- gas-phase oxidative addition of H₂S to Rh(CH₂CHCH₂)(CO)₂ to form RhH(CH₂CHCH₂)(SH)(CO)₂: ωB97X-D3(BJ) ΔS‡ (298 K, 1 bar, singlet path, vs. separated reactants) -150.3 J/(mol K), zero-point vibrational energy contribution to the enthalpy of activation from separated reactants along the singlet path 2.2 kJ/mol
- Ge(111), with one H on each top Ge atom, etch step (*Ge)GeBr3 + HF(g) + H2O(g) → *GeH + GeBr3F(g) + H2O(g) (HF breaking the last Ge-Ge back bond, with H2O as the proton's relay), 1.25 nm² cell: r2SCAN+rVV10 (remark: its k-points omit Γ, so the gap may be too wide) highest occupied orbital energy of the initial slab on the absolute vacuum scale -5.28 eV, E_LUMO − E_vac of the slab before reaction -3.79 eV, position of the slab's highest occupied electronic level after the step and loss of any gaseous product (vacuum level set to zero) -4.69 eV